Calculated properties

We ran HISS on N on O's site near the interface of amorphous HfO2 on amorphous In3GaZn2O8 (2.6 Å into the amorphous In3GaZn2O8 from interface 1, at a site bonded to 3 In + 1 Zn) (remark: one site in one model; includes a wider rearrangement of the stack; not converged with the cell's size; its depth differs with its charge; the same calculation in HSE06 missed its lab check) and found that its thermodynamic charge-state transition energy (+5/+4) measured from the valence band top of amorphous In$_{3}$GaZn$_{2}$O$_{8}$ is 2.19 eV.